When a neutral missing Ga atom (VGa) in GaO6Sc3 [R-3, rhombohedral] (40-atom supercell, referenced to the pure elements) is calculated with PBE, the energy of formation is 9.15 eV.
We ran PBE on the neutral O interstitial (O_{i}) in clausthalite (PbSe) (Pb-rich case, periodic cell with 32 atoms) and found that its energy of formation is -0.25 eV.
We ran PBEsol on a neutral missing Cu atom (VCu) in AlBrCuN [I2_12_12_1, orthorhombic] (32-atom supercell, +1.6% in-plane biaxial strain, (001)-oriented in the ordered crystal's frame, pure-element reservoirs) and found that its energy of formation is 1.22 eV.
We ran LAK on the neutral O interstitial (O_{i}) in B3NP2 [Imm2, orthorhombic] (30-atom supercell, referenced to the pure elements) (remark: doubtful: it includes the strain energy of another functional's geometry) and found that its energy of formation is 0.92 eV.
When a neutral Hf-on-Ni antisite in HfNi2Si2 [I4/mmm] (25-atom cell, from the pure elements) is calculated with r²SCAN, the energy of formation is 2.82 eV.
When a neutral W interstitial in W [Im-3m] (32-atom cell, from the pure elements) is calculated with PBEsol, the energy of formation is 12.91 eV.
We ran optB86b-vdW on a neutral missing Mo atom (VMo) in MoS2Se2W [P3m1, trigonal] (24-atom supercell, referenced to the pure elements) (remark: doubtful: it includes the strain energy of another functional's geometry) and found that its energy of formation is 5.60 eV.
We ran RPBE+D3 on a neutral missing Se atom (VSe) (next to 1 Mg and 3 Zn) in MgSSeZn [P3m1, trigonal] (48-atom supercell, referenced to the pure elements) (remark: doubtful: it includes the strain energy of another functional's geometry) and found that its energy of formation is 3.73 eV.
When a neutral missing Ta atom (VTa) (site 3 of 4) in N6NbTa5 [Cm, monoclinic] (24-atom supercell, referenced to the pure elements) is calculated with r²SCAN, the energy of formation is 4.45 eV.
When a neutral missing Ga atom (VGa) in Al2As4BGa [Pm, monoclinic] (32-atom supercell, referenced to the pure elements) is calculated with rSCAN (remark: doubtful: it includes the strain energy of another functional's geometry), the energy of formation is 3.33 eV.
When a neutral missing Ge atom (VGe) in ordered Ge0.25Si0.75 [P3m1, trigonal] (-1.5% biaxial (0001) strain, 36-atom supercell, Si-rich conditions) is calculated with PET-OMat-S (machine-learned potential), the energy of formation is 3.19 eV.
When neutral antisite Pb on the Zr sublattice (PbZr) in a sheet of F2PbS2Zr (24-atom supercell, referenced to the pure elements) is calculated with MACE-MPA-0 (machine-learned potential), the energy of formation is 2.90 eV.
We ran PET-OMat-S (machine-learned potential) on a neutral P interstitial in CuPt-ordered In2PAs [R3m] (28-atom cell, from the pure elements) and found that its energy of formation is 2.28 eV.
When neutral antisite Cd on the Zn sublattice (CdZn) in AsCdClZn [R3m, rhombohedral] (28-atom supercell, referenced to the pure elements) is calculated with LDA (remark: doubtful: it includes the strain energy of another functional's geometry), the energy of formation is 0.19 eV.
When neutral antisite Pb on the Sn sublattice (PbSn) in B2O6PbSn [R-3, rhombohedral] (40-atom supercell, referenced to the pure elements) is calculated with SCAN (remark: doubtful: it includes the strain energy of another functional's geometry), the energy of formation is 3.02 eV.
When a neutral missing O atom (VO) (site 4 of 6) in MgO2Sn [Pm, monoclinic] (24-atom supercell, referenced to the pure elements) is calculated with r²SCAN (remark: doubtful: it includes the strain energy of another functional's geometry), the energy of formation is 4.45 eV.